Computed values

cubic Al16 Pd7 Zr6 [No. 225], (110)-oriented surface, half a plane of Al termination above Zr2Pd3Al8 by DFT-r2SCAN → work function 4.30 eV
monoclinic Au4 In1 [No. 12], (20-1)-oriented surface, Au termination above Au and Au by DFT-r2SCAN → work function 4.90 eV
orthorhombic B2 Mo2 Ru1 [No. 58], (100)-oriented surface, Mo termination above RuB2 by DFT-r2SCAN → work function 4.47 eV
orthorhombic F1 La5 N4 [No. 71], (013)-oriented surface, half a plane of La termination above N, La and N by DFT-r2SCAN → work function 2.53 eV
tetragonal Ir1 Rh1 Zr4 [No. 97], (110)-oriented surface, half a plane of Zr termination above Zr by DFT-r2SCAN → work function 3.41 eV
tetragonal Au1 Ba2 Pd3 Sb4 [No. 115], (001)-oriented surface, half a plane of Ba termination above Pd by r²SCAN+rVV10 → work function 1.73 eV
monoclinic Al2 Eu3 P4 [No. 15], (001)-oriented surface, Al termination above P by DFT-r2SCAN → work function 4.01 eV
VFeB [P-62m], (11-21) surface, ending in FeB over V by DFT-r2SCAN → work function 4.65 eV
orthorhombic In11 Ni6 Pr5 [No. 65], (010)-oriented surface, Ni termination above 2 Ni by DFT-r2SCAN → work function 3.99 eV
tetragonal Fe1 Pd3 Pt4 [No. 139], (101)-oriented surface, Fe termination above Pt by DFT-r2SCAN → work function 4.76 eV
SrIrIn2 [Cmcm], (010) surface, ending in Sr over 2 In by DFT-r2SCAN → work function 2.38 eV
cubic Fe3 Ge1 [No. 225], (111)-oriented surface, half a plane of Ge termination above Fe by DFT-r2SCAN → work function 4.55 eV
rhombohedral P2 Sr1 Zr1 [No. 166], (10-11)-oriented surface, P termination above Zr by DFT-r2SCAN → work function 5.36 eV
tetragonal Ba1 La5 Te8 [No. 82], (110)-oriented surface, Ba termination above Te by r²SCAN+rVV10 → work function 1.86 eV
cubic H2 Ta1 [No. 225], (110)-oriented surface, half a plane of H2 Ta1 termination above H2 Ta1 by DFT-r2SCAN → work function 3.97 eV
monoclinic B1 Cu1 Se2 [No. 12], (110)-oriented surface, half a plane of Cu termination above B by DFT-r2SCAN → work function 5.14 eV